Simulation summary

At the PBEsol level, NbSiSb in P4/nmm shows a C33 of 276.6 GPa, a C44 of 114.8 GPa, a Poisson's ratio νH in the Hill approximation of 0.202, a speed of sound (longitudinal, polycrystalline) of 6.246 km/s, a transverse wave speed cT in a polycrystalline solid of 3.816 km/s and a θD from elastic constants of 479.7 K.